DFT results

Crystal; System; Theory; Remark; Result
non-crystalline In-Ga oxide of metal composition In:Ga = 2:1; "In atom (with a share of the trapped electrons; neighbours O at 2.11, 2.16, 2.31 and 2.48 Å; nearest metal Ga at 2.65 Å; 1.61 Å from the defect) at an O vacancy holding one H (charge -1; as H on metal; the missing O was bonded to 2 In and 1 Ga; nearest metals In at 1.6 Å, Ga at 1.8 Å, In at 2.2 Å, In at 3.5 Å and In at 3.5 Å)"; LAK ΔSCF on r²SCAN geometries; "not checked against measurements; a learned potential made the glass; it may ionize in a larger cell; metals trap two of the electrons, and in HSE06 such forms are almost never as stable as charge +1; without the cell's charged background, about 0.2 eV higher per unit of positive charge"; In 3d core-level binding energy shift relative to the In average in the defect-free film -0.46 eV
In-Ga-Zn oxide (amorphous, 1:4:1 metal atomic ratio); "metal with a share of the trapped electrons at interstitial H (charge -1; with two electrons trapped on metals)"; HSE06 ΔSCF on r²SCAN geometries; "not checked against measurements; a learned potential made the glass; without the cell's charged background, about 0.2 eV higher per unit of positive charge; some sites may ionize in a larger cell; some sites aren't minima in HSE06; most sites include a lasting rearrangement of the glass; most sites are probably less stable than at charge +1"; "In 3d core-level shift (CLS) averaged over 33 In sites and referenced to the mean In binding energy in the defect-free film -0.57 eV; In 3d binding energy minus its mean value in the defect-free film (minimum over 33 In sites) -0.99 eV; In 3d core-level binding energy shift relative to the In average in the defect-free film (maximum over 33 sites where the atom is In) -0.08 eV; In 3d ⟨ΔE_b⟩ over the 9 sites with bonds to 3 O (zero at the mean In binding energy of the film without defects) -0.48 eV; In 3d ⟨ΔE_b⟩ over the 16 sites with bonds to 4 O (zero at the mean In binding energy of the film without defects) -0.60 eV; In 3d ⟨ΔE_b⟩ over the 8 sites with bonds to 5 O (zero at the mean In binding energy of the film without defects) -0.60 eV"